TiNb2Te6 [C2/m] by r²SCAN+rVV10 -> resistivity times mean free path along worst axis 89.7 ×10⁻¹⁶ Ω m², spin polarisation of current -29 %
Pd3AuSb6Te2 [R-3] by r²SCAN -> resistivity times mean free path along worst axis 20.6 ×10⁻¹⁶ Ω m²
Ag2ScTe3 [C2/m] by r²SCAN+rVV10 -> resistivity times mean free path along worst axis 67.1 ×10⁻¹⁶ Ω m²
ScTiSnC [P63mc] by r²SCAN -> resistivity times mean free path along worst axis 151 ×10⁻¹⁶ Ω m²